DFT results

When TiWGa6 in C2/m is calculated with PBE, the lattice constant a is 9.466 Å, the lattice constant b is 3.786 Å, the lattice constant c is 7.625 Å, the density is 8.627 g/cm³, the mean distance to the nearest neighbour is 2.681 Å and the β of the conventional cell is 113.7 °.

When ordered Ta0.6Nb0.4C in C2/m ((010)-plane biaxial strain: +2.4%) is calculated with PBEsol, the lattice constant a is 10.67 Å, the lattice constant b is 3.097 Å, the lattice constant c is 7.881 Å, the density is 11.55 g/cm³, the mean distance to the nearest neighbour is 2.227 Å and the shortest distance from Ta to its first shell of neighbours is 2.222 Å.